DFT results

With DFT (PBE), we obtain for PdAuSnSb (P3m1) a volume of 22.4 Å3/atom.

With RPBE, we obtain for Mg2SSe (P3m1) a volume of 25.7 Å3/atom.